DFT results

crystal & symmetry & functional & enthalpy of formation [eV/atom] \\
\hline
BaFe2Se4 & I422 & r2SCAN & -1.03 \\
CoY & Pnma & r2SCAN & -0.09 \\
AlOs$_{3}$Tc$_{4}$ & Pmm2 & r2SCAN & -0.10 \\
AuNbSnV$_{5}$ & Pmm2 & r2SCAN & -0.11 \\
Li$_{3}$NaS$_{4}$Sr$_{2}$ & P3m1 & r²SCAN+rVV10 & -1.83 \\
Mn$_{2}$O$_{5}$V & C2/c & r2SCAN & -2.28 \\
Bi$_{2}$O$_{5}$Ru & P1 & r²SCAN+rVV10 & -1.27 \\
As$_{4}$Hg$_{3}$I$_{2}$O$_{12}$ & P$\bar{1}$ & r²SCAN+rVV10 & -1.07 \\